chlorine-passivated Si₀.₅Ge₀.₅(100)-2×1 surface (one Cl on each dimer atom), surface Si atom (bonded to Si and 2 Ge, and to C of the adsorbate; 2.0 Å below the adsorbate-free surface's top heavy atom) beside reacted AlEt3 (split into C4H10AlCl (with Cl from the slab, with no bond to the surface) and C2H5 (on Si)), adsorbed at an areal density of 0.82/nm² by HSE06 ΔSCF on r2SCAN+rVV10 geometries (remark: its lab check passed, but had no case like this; one random arrangement of the alloy; other products may be lower) -> Si 2p3/2 binding energy (referenced to the vacuum level of the adsorbate-free surface, calibrated to one measured line) 105.47 eV, ΔBE(Si 2p3/2) vs. the substrate peak 0.03 eV
bare β-Si₃N₄ (0001) surface, surface Si atom (bonded to 3 N, and to C of the adsorbate; 0.2 Å below the adsorbate-free surface's top heavy atom) beside reacted SiH(NMe2)3 (split into C6H18N3Si (on N and Si) and H (on N)), adsorbed at an areal density of 0.67/nm² by HSE06 ΔSCF on r2SCAN+rVV10 geometries (remark: its lab check passed, but had no case like this; the surface is metastable, as it has a lower form; other products may be lower) -> Si 2p3/2 binding energy (referenced to the vacuum level of the adsorbate-free surface, calibrated to one measured line) 105.98 eV, ΔBE(Si 2p3/2) vs. the substrate peak -0.83 eV
Si(100)-(2×1), with one H on each dimer atom, surface Si atom (bonded to 3 Si, and to Cu of the adsorbate; 0.1 Å below the adsorbate-free surface's top heavy atom) beside the adsorbed product of the step Si-H* + Cu(acac)2 → Si-Cu(acac)* + Hacac, coverage 0.85 per nm² by PBEsol ΔSCF on r2SCAN+rVV10 geometries (remark: its lab check passed, but had no case like this; the product may have lower forms) -> Si 2p3/2 binding energy (referenced to the vacuum level of the adsorbate-free surface, calibrated to one measured line) 103.87 eV, ΔBE(Si 2p3/2) vs. the substrate peak -0.12 eV
bare CoSi2(111), ending in a Si-Co-Si trilayer, surface Si atom (bonded to 3 Co and Si, and to I and Ti of the adsorbate; level with the adsorbate-free surface's top heavy atom) beside intact adsorbed TiI4, coverage 0.91 per nm² by PBEsol ΔSCF on r2SCAN+rVV10 geometries (remark: its lab check passed, but had no case like this; partly dissociated, with a bond stretched by over 18%; at best metastable, as a reacted form is lower) -> Si 2p3/2 binding energy (referenced to the Fermi level, calibrated to one measured line) 99.41 eV, ΔBE(Si 2p3/2) vs. the substrate peak -0.17 eV